Ga_Al–Ga_Al in alpha-Al₂O₃ (charge +1, spin 1/2, about C1 symmetry, nucleus: Al with 6 O at 1.84 to 1.96 Å, 1.91 Å from the atom with the most spin) was studied in DD-PBE0 on HSE06 geometries, where its quadrupole coupling eQVzz/h of ²⁷Al equals -2.75 MHz and its net spin on the atom (in its Voronoi cell) equals -0.005 electrons.
Ga_Al–Zr_Al in wurtzite AlN (P6₃mc, #186) (charge 0, spin 1/2, about Cs symmetry, nucleus: Al with 4 N at 1.85 to 1.90 Å, 3.21 Å from the atom with the most spin, mean of 2 alike) was studied in PBEsol on HSE06 geometries (remark: the sign means little, as η is near 1), where its quadrupole coupling eQVzz/h of ²⁷Al equals 2.19 MHz.